First-principles data

* Cl diffusion along the Σ19 (331)[1-10] symmetric tilt grain boundary in fcc Cu: r2SCAN (remark: this method missed its lab check) vacancy-mediated migration barrier of substitutional Cl on Cu sites along [1-10], as an Cl–vacancy pair 0.81 eV, vacancy-mediated migration barrier of substitutional Cl on Cu sites along [11-6], as an Cl–vacancy pair 0.94 eV, E_m of the Cl interstitial/interstitialcy along [1-10] 0.24 eV, E_m of the Cl interstitial/interstitialcy along [11-6] 0.94 eV
* the reaction Ni(CO)4* → Ni(CO)3* + CO* on Ni/Si-terminated NiSi(111) precovered with 2.6 N(CH3)2 per nm², 1.16 nm² cell: harmonic transition-state theory on rev-vdW-DF2 (remark: this method missed its lab check on clean surfaces' barriers; the layer rearranges into a higher form than its reference, and a lower one may exist; may be too fast, as any rise to the separated fragments isn't counted) lg(k_fwd/s⁻¹) at 200 °C 7.3, lg(k_fwd/s⁻¹) at 300 °C 7.7, lg(k_fwd/s⁻¹) at 400 °C 8.0
* zinc-blende gallium arsenide, vacancy-tellurium pair (V(Ga)–Te(As)), charge -1, spin 1/2, about Cs symmetry, nucleus: Ga with 4 As at 2.45 to 2.48 Å, 2.45 Å from the atom with the most spin, mean of 2 alike: HSE06 (remark: sensitive to the k-mesh; the isotropic part lacks core polarization) isotropic hyperfine parameter a(⁶⁹Ga) -39.6 MHz, axial hyperfine coupling constant b of ⁶⁹Ga (with A∥ = a + 2b) 6.10 MHz
* a single Nb adatom at a close-packed step of Ir(100): transition-state theory on RPBE with r2SCAN+rVV10's prefactor (remark: the same calculation in r2SCAN+rVV10 missed its lab check on barriers; the prefactor is assumed, and may be tenfold off) per-path rate constant for interlayer exchange down the step at 25 °C 1e-07 s⁻¹, per-path rate constant for interlayer exchange down the step at 100 °C 0.00083 s⁻¹, per-path rate constant for interlayer exchange down the step at 250 °C 23 s⁻¹, per-path rate constant for interlayer exchange down the step at 400 °C 6900 s⁻¹